Computed values

Q: What does DFT-r2SCAN give for Y2Pd2Sn in Immm?
A: The energy width ΔE of the hyperbolic window is 0.09 eV and the mean interband ε″ (800–2500 nm) is 30.

Task: estimate the DFT-r2SCAN result for Ga2OSc4 in #11.
Answer: energy width ΔE of the hyperbolic window 0.00 eV and mean interband ε″ (800–2500 nm) 32

Task: estimate the DFT-r2SCAN result for HfRuZn11 in C2/m.
Answer: magnitude of e²qQ/h at the Ru site 32.8 MHz and highest zero-field quadrupole resonance frequency of the Ru nuclei 9.65 MHz

Q: What does DFT-r2SCAN give for GeNi5 in #65?
A: The resistivity–mean free path product along the worst axis is 13.1 ×10⁻¹⁶ Ω m² and the current spin polarization is 47 %.

Q: What does r2SCAN+rVV10 give for BaMnS2 in P4/nmm (remark: elastically unstable)?
A: The elastic stiffness constant C11 is 60.7 GPa, the elastic stiffness constant C12 is 81.2 GPa, the elastic stiffness constant C13 is 21.3 GPa, the elastic stiffness constant C33 is 112 GPa, the elastic stiffness constant C44 is 15.1 GPa and the elastic stiffness constant C66 is 47.1 GPa.

Task: estimate the r2SCAN+rVV10 shifted to the HSE06 gap result for Br8CsH2Sb in #2.
Answer: long-wavelength index of refraction 1.92, optical dielectric constant 3.68, 589 nm refractive index 2.08, static electronic birefringence 0.064, double refraction for 589 nm light 0.203 and absorption threshold for vertical transitions at α = 1 μm⁻¹ 2.00 eV

Q: What does DFT-r2SCAN give for Ta3Mo2B6 in Cmmm?
A: The average Bader volume per Ta atom is 11.8 Å³, the average Bader volume per Mo atom is 13.4 Å³ and the average Bader volume per B atom is 8.5 Å³.

Q: What does DFT-r2SCAN give for AuCaCu in #12 (remark: metallic, and in good metals electrons carry most of the heat)?
A: The ratio of bulk modulus to shear modulus is 2.77, the longitudinal acoustic velocity is 3.59 km/s, the transverse sound velocity is 1.77 km/s, the v_m is 1.99 km/s, the T_D is 218 K and the glass limit of κ_lat is 0.54 W/m-K.

Q: What does DFT-r2SCAN give for V in Fddd?
A: The number of electrons in occupied 3d states per V atom is 4.0 and the V 3d-band center vs. E_F (occupied states) is -1.51 eV.

Q: What does r2SCAN+rVV10 give for CrNa3Te6V2 in #12?
A: The formation energy per atom is -0.76 eV atom⁻¹.

Task: estimate the DFT-r2SCAN result for Ga2Y3Zn9 in #71.
Answer: interband part of Im ε(ω) at a photon energy of 0.5 eV 84, interband part of Im ε(ω) at a photon energy of 0.75 eV 57, interband part of Im ε(ω) at a photon energy of 1 eV 42, interband part of Im ε(ω) at a photon energy of 1.25 eV 28, interband part of Im ε(ω) at a photon energy of 1.5 eV 25 and interband part of Im ε(ω) at a photon energy of 2 eV 20

Q: What does DFT-r2SCAN give for AgTi2 in #139?
A: The density of states at the Fermi level is 0.54 per eV per atom.

Q: What does DFT-r2SCAN give for Mg2Pd3Sc2 in #166?
A: The interband part of Im ε(ω) at a photon energy of 3 eV is 7.7 and the interband part of Im ε(ω) at a photon energy of 5 eV is 9.1.

Task: estimate the DFT-r2SCAN result for BPt3 in #44.
Answer: interband part of Im ε(ω) at a photon energy of 0.5 eV 58, interband part of Im ε(ω) at a photon energy of 0.75 eV 47, interband part of Im ε(ω) at a photon energy of 1 eV 41, interband part of Im ε(ω) at a photon energy of 1.25 eV 31, interband part of Im ε(ω) at a photon energy of 1.5 eV 25 and interband part of Im ε(ω) at a photon energy of 2 eV 16

Q: What does DFT-r2SCAN give for CaIrMnSi2 in #119?
A: The ⟨q_Bader⟩(Ca) is 1.38 e, the ⟨q_Bader⟩(Mn) is 0.49 e, the ⟨q_Bader⟩(Ir) is -1.77 e and the ⟨q_Bader⟩(Si) is -0.05 e.

Q: What does DFT-r2SCAN give for InO6TaZr in #163?
A: The electron effective mass in the ab plane is 0.76 m_e and the electron effective mass m_e* along the c direction is 1.0 m_e.